crystal	space group	system	theory	remark	γ$_{surf}$ [J m-2]	experiment
Mg$_4$W$_3$TeO$_{16}$	C2	(1 1 0) slab	DFT (r2SCAN)	-	0.5	-
NaLi3Cd2In4S10	P21	(102) surface	r²SCAN+rVV10	may be polar	0.5	-
YFeB$_2$	Pnma	(1 0 1) slab	DFT (r2SCAN)	-	1.6	-
Hf$_2$ZrTa$_2$FeOs$_6$Ir$_3$Al$_5$	P1	(3 2 2) slab, non-spin-polarized	DFT (r2SCAN)	may be polar	2.8	-
NaCaAlTeO6	R3	(11-23) surface	DFT (r2SCAN)	-	1.4	-
BeGa$_2$O$_4$	R$\bar{3}$	(0001) slab	DFT (r2SCAN)	-	1.3	-
scandium borate (ScBO$_3$)	C2/c	(3 0 $\bar{1}$) slab	DFT (r2SCAN)	-	0.8	-
hexagonal diamond silicon	-	(10$\bar{1}$1) slab	DFT (r2SCAN)	-	1.6	Si (Fd-3m): surface energy = 1.24 J/m² (single crystal, solid-vapour)
B82 Ni$_2$In	-	(11$\bar{2}$0) slab, non-spin-polarized	DFT (r2SCAN)	-	1.4	-
HfZr$_2$WC$_4$	P6$_3$/mmc	(10$\bar{1}$1) slab	DFT (r2SCAN)	-	2.8	-
MnIn23As7TeSe24	Cm	(20-1) surface	r²SCAN+rVV10	-	0.6	-
Co$_3$FeN$_4$	P$\bar{4}$3m	(2 2 1) slab	DFT (r2SCAN)	-	1.5	-
yttrium metaborate (YB$_3$O$_6$)	C2/c	(0 0 1) slab	DFT (r2SCAN)	-	0.4	-
Sc$_4$Mo$_{12}$N$_{21}$	Cm	(1 0 1) slab	DFT-PBEsol	-	2.5	-
Cd$_4$Te$_3$S	R3m	(11$\bar{2}$0) slab	r²SCAN+rVV10	-	0.3	-
Ba$_2$Sc$_2$O$_5$	Ima2	(2 1 1) slab	DFT (r2SCAN)	-	0.9	-
Rb$_2$PtH$_4$	P4$_2$/mnm	(1 1 2) slab	DFT (r2SCAN)	-	0.2	-
Mg$_2$Si$_2$As$_3$P	C2	(2 1 0) slab	DFT (r2SCAN)	-	0.8	-
Pd8InB	P-31m	(2-1-11) surface	DFT (r2SCAN)	-	1.5	-
Ba$_2$NdSbO$_6$	R$\bar{3}$	(01$\bar{1}$2) slab	DFT (r2SCAN)	-	1.1	-
NiPd$_5$	P4/mmm	(1 0 3) slab	DFT (r2SCAN)	-	1.7	-
D023 titanium trialuminide	I4/mmm	(1 1 6) slab	DFT (r2SCAN)	-	1.6	-
Sr$_3$SnO	P6$_3$/mmc	(10$\bar{1}$1) slab	DFT (r2SCAN)	may be polar	0.7	-
YI$_2$	P$\bar{3}$m1	(0001) slab	r²SCAN+rVV10	-	0.1	-
ScCuSn	F$\bar{4}$3m	(1 1 1) slab	DFT (r2SCAN)	-	1.6	-
Tl$_2$GaAlTe$_4$	I$\bar{4}$2m	(3 2 1) slab	r²SCAN+rVV10	-	0.4	-
CaLaAlHfO6	Pc	(010) surface	DFT (r2SCAN)	-	1.4	-
Nb$_6$Ni$_{16}$Ge$_3$As$_4$	R$\bar{3}$m	(21$\bar{3}$1) slab, non-spin-polarized	DFT (r2SCAN)	-	1.9	-
Co$_4$Sc$_3$Cr$_2$V$_3$O$_{16}$	P2	(1 0 2) slab	DFT (r2SCAN)	-	1.6	-
Sc$_2$ZrWOs$_4$	P4/mmm	(3 1 2) slab	DFT (r2SCAN)	-	2.9	-
La$_3$SbN$_2$	Cmcm	(0 1 0) slab	DFT (r2SCAN)	-	0.4	-
Cu5Ga5O10N2	P2/m	(100) surface	r²SCAN+U+rVV10	-	0.1	-